According to DFT (r2SCAN), tetragonal Ga4P2AsSb (No. 82) has a volume per atom of 22.8 Å3/atom.
According to hybrid DFT (HSE06), hexagonal Ti4AuInC2 (No. 187) has a volume per atom of 14.3 Å3/atom.
At the WC level, AlBN2 (P-4m2) (at 7.5 GPa) shows a volume per atom of 7.9 Å3/atom.
At the PET-MAD-S 1.6 (machine-learned potential) level, tetragonal SrMg2Bi2 (No. 139) shows a volume per atom of 31.1 Å3/atom.
At the MACE-MPA-0 (machine-learned potential) level, orthorhombic Ca2PtO4 (No. 55) shows a volume per atom of 12.9 Å3/atom.
According to PET-MAD-S 1.6 (machine-learned potential), rhombohedral Be2Hg2Se3Te (No. 160) has a volume per atom of 24.4 Å3/atom.
According to DFT (PBEsol), tetragonal V3Mo2Pd (No. 123) has a volume per atom of 14.1 Å3/atom.
According to rMS-RPBEl, tetragonal KNaCd2Bi2 (No. 99) has a volume per atom of 33.5 Å3/atom.